| Crystal | Space group | Functional | Calculated band gap [eV] |
|---|---|---|---|
| MgZnSeS | R3m | GW (G₀W₀@r²SCAN) | 3.61 |